r²SCAN run on Mg₅Ir₆Si in No. 71 finished: interband ε2 (0.5 eV) = 66, interband ε2 (0.75 eV) = 29, interband ε2 (1 eV) = 13, interband ε2 (1.25 eV) = 7.2, interband ε2 (1.5 eV) = 6.9, interband ε2 (2 eV) = 12